Calculated properties

HF-mediated Ge–Si bond scission in the SiGe model cluster GeH2(SiH3)-SiH3 in water, 1 M etchant, +4 explicit H2O, direct reaction, no adduct formed / ωB97M-V/SMD//B3LYP-D4 (remark: this method missed its lab check; the change with temperature is unreliable; ωB97M-V's barriers for Ge and SiGe are far above those from measured etch rates) / Δ‡G at 80 °C (greatest increase from the reactants or any preceding local minimum) 180.8 kJ mol⁻¹ / per-bond log10 TST rate (rate in s⁻¹) for 1 M etchant at T = 80 °C -13.9
aqueous cleavage of the Si-Si bond of Si(OH)3-SiH2CH3 (a cluster model of carbon-doped silicon) by F⁻, microsolvated by 3 extra waters, 1 mol/L etchant, associative route / ωB97M-V/SMD//B3LYP-D4 (remark: this method missed its lab check; the change with temperature is unreliable) / Δ‡G at 80 °C (greatest increase from the reactants or any preceding local minimum) 85.5 kJ mol⁻¹ / per-bond log10 TST rate (rate in s⁻¹) for 1 M etchant at T = 80 °C 0.2